First-principles data

According to PBEsol ΔSCF on r²SCAN+rVV10 geometries, a surface Zr atom (bonded to 5 O, and to O of the adsorbate; 1.2 Å below the adsorbate-free surface's top heavy atom) beside intact adsorbed CF3COOH on hydroxylated monoclinic ZrO2(-111), with 4.5 bridging OH per nm² (coverage 0.75 per nm²) (remark: its lab check passed, but had no case like this; its calibration, in a metal, may not carry over; at best metastable, as a reacted form is lower; a bond of the surface opens; less sure for a transition metal in a compound) has a core-level Zr 3d5/2 binding energy (from the vacuum level of the adsorbate-free surface, calibrated to one measured line) of 186.10 eV.